[HSE06] wurtzite aluminum nitride, pair made of titanium replacing aluminum and gallium replacing aluminum (Ti_Al–Ga_Al), charge 0, spin 1/2, about C1 symmetry, nucleus: Al with 4 N at 1.87 to 1.90 Å, 3.15 Å from the atom with the most spin (remark: the isotropic part lacks core polarization): aluminum-27 A-tensor principal value closest to zero = 11.9 MHz, intermediate-magnitude principal component of A(²⁷Al) = 12.3 MHz, principal ²⁷Al hyperfine coupling of largest magnitude = 15.5 MHz
[HSE06] sapphire (alumina), chromium replacing aluminum (Cr_Al), charge -2, spin 5/2, about C3 symmetry, nucleus: Al with 6 O at 1.78 to 2.00 Å, 3.85 Å from the atom with the most spin, mean of 3 alike (remark: the isotropic part lacks core polarization): aluminum-27 A-tensor principal value closest to zero = 0.93 MHz, intermediate-magnitude principal component of A(²⁷Al) = 1.08 MHz, principal ²⁷Al hyperfine coupling of largest magnitude = 2.02 MHz